Q: What does PET-MAD give for the (001) facet of α-Cd3TeO6?
A: The E_ads(H2, molecular) (MLIP energies and geometries) is -0.18 eV.

Task: estimate the PET-MAD result for the (103) surface of ErNi2Ge2 (I4/mmm).
Answer: E_ads(H2, molecular) (MLIP energies and geometries) -0.36 eV